Computed values

Formula; Case; Functional; Remark; Reaction energy for uptake of the ligand [eV]
(-111)-oriented β-ZrF4 surface; reaction Zr(NMe2)2* + F* + Ga(NMe2)3(g) → Zr(NMe2)3* + GaF(NMe2)2(g) at a top Zr atom (originally bonded to 6 F), 1.80 nm² slab cell; HSE06-D3(BJ)//r²SCAN+rVV10; "not checked against measurements; a state may be metastable"; 0.53
SnF4(001); reaction Sn(HCOO)2* + F* + HCOOH(g) → Sn(HCOO)3* + HF(g) at a top Sn atom (originally bonded to 6 F), 1.65 nm² slab cell; RPBE//r²SCAN+rVV10; not checked against measurements; 0.57
bare rutile SnO2(110); reaction Sn* + CH3SH(g) → Sn(SCH3)* + H* (on O) at a top Sn atom (originally bonded to 5 O), 1.29 nm² cell; r²SCAN+rVV10; "not checked against measurements; sensitive to the slab's thickness"; -2.30
surface-fluorinated monoclinic HfO2(-111) (F coverage: 18.3 atoms/nm²); "reaction Hf* + F* + HCl(g) → HfCl* + HF(g) at a top Hf atom (originally bonded to 6 F; already out on the surface, 6.3 Å from its lattice site), rebuilt surface structure, A_cell = 1.31 nm²"; r²SCAN+rVV10; "not checked against measurements; the surface has many rebuilt forms, and lower ones may exist; the surface is metastable, as it has a lower form"; 0.22
fluorinated α-Al2O3(0001), with 10.2 F per nm²; reaction Al(NMe2)2* + F* + HNMe2(g) → Al(NMe2)3* + HF(g) at a top Al atom (originally bonded to 3 F and 3 O), in a rebuilt form of the surface, 1.37 nm² cell; RPBE//r²SCAN+rVV10; "not checked against measurements; a state may be metastable; the surface has many rebuilt forms, and lower ones may exist"; 2.33
GaN(0001) with three F for every four top Ga atoms; reaction Ga(hfac)* + F* + Hhfac(g) → Ga(hfac)2* + HF(g) at a top Ga atom (originally bonded to 3 N and 3 F), 1.40 nm² slab cell; RPBE//r²SCAN+rVV10; "not checked against measurements; a state may be metastable; crowded by its periodic images; the polar slab has an unscreened field"; 2.58
6-fold site of α-AlF3(01-12); reaction Al(HCOO)* + F* + HCOOH(g) → Al(HCOO)2* + HF(g) at a top Al atom (originally bonded to 6 F), 1.92 nm² slab cell; HSE06-D3(BJ)//r²SCAN+rVV10; "not checked against measurements; a state may be metastable"; -0.15
ZnF2(101); reaction Zn(CH3)* + F* + Al(CH3)3(g) → Zn(CH3)2* + AlF(CH3)2(g) at a top Zn atom (originally bonded to 5 F), 1.32 nm² slab cell; RPBE//r²SCAN+rVV10; "not checked against measurements; a state may be metastable"; -0.04